DFT results

neutral Si–N bond hydrolysis in Si(CH3)(NH2)2–NHSiH3 (SiCN cluster model) in water, associative route in pure H₂O, 3 explicit waters in addition to the reactants by ωB97M-V/C-PCM//B3LYP-D4 (remark: this method missed its lab check; ωB97M-V's Si-N barriers are far below those from measured etch rates) → largest free energy barrier at 25 °C measured from the reactants or any preceding minimum 81.4 kJ mol⁻¹, log₁₀(k_TST/s⁻¹) per bond (pure H₂O, 25 °C) -1.5